First-principles data

Formula & Space group & Method & Remark & Formation energy [eV/atom] & expt. \\
\hline
Nb6PdRh & Pm-3 & optPBE-vdW & - & -0.21 & - \\
cuprous aluminate & R$\bar{3}$m & r2SCAN & - & -2.06 & - \\
AlB2-type manganese diboride & - & rSCAN & doubtful: it includes the strain energy of another functional's geometry & -0.36 & formation enthalpy -94.2 kJ/mol (298 K) \\
ZrIrP & P$\bar{6}$2m & vdW-DF3-opt1 & - & -1.13 & - \\
Ba$_{5}$PbSr$_{2}$Ta$_{4}$O$_{18}$ & P$\bar{6}$ & PBEsol & - & -2.93 & - \\
antifluorite sodium sulphide & - & PBEsol & - & -1.07 & formation enthalpy -89.8 kcal/mol (291 K) \\
Ti$_{2}$SSe$_{3}$ & Pm & r2SCAN & doubtful: it includes the strain energy of another functional's geometry & -1.36 & - \\
Ir2Zn3 & R-3m & PET-MAD-S 1.6 (machine-learned potential) & - & -0.17 & - \\
InYO$_{2}$ & P6$_{3}$/mmc & SevenNet-0 (machine-learned potential) & doubtful: it relaxed to a cell whose proportions differ from the given one's by over 8% & -1.62 & - \\
Hf$_{2}$PtH$_{2}$ & I4/mmm & r2SCAN & - & -0.73 & - \\
Cu$_{2}$HgSiS$_{4}$ & Pc & PBEsol & - & -0.44 & - \\
TiNbMo$_{2}$O$_{6}$ & R3 & PBEsol & doubtful & -2.16 & - \\
Ta$_{2}$HfAsP$_{2}$ & Amm2 & mBEEF & doubtful: it includes the strain energy of another functional's geometry & -0.82 & - \\
Ca$_{3}$Se$_{2}$Te & P$\bar{3}$m1 & PBEsol & - & -1.90 & - \\
In$_{3}$AsO$_{4}$ & P6$_{3}$ & PBEsol & - & -1.03 & - \\
Zn$_{4}$STe$_{3}$ & I$\bar{4}$2m & PBEsol+D3 & - & -0.35 & - \\